With HSE06, we obtain for a vacant nitrogen site in GaN (gallium nitride) (charge +2, spin 1/2, about C3v symmetry, nucleus: Ga with 3 N at 1.88 Å, 3.58 Å from the atom with the most spin) (remark: this charge is never the stable one; rough, as it's sensitive to the k-mesh; the isotropic part lacks core polarization) a principal ⁶⁹Ga hyperfine value (smallest in size) of 22.5 MHz, a principal ⁶⁹Ga hyperfine value (middle in size) of -31.7 MHz and a principal ⁶⁹Ga hyperfine value (largest in size) of -31.7 MHz.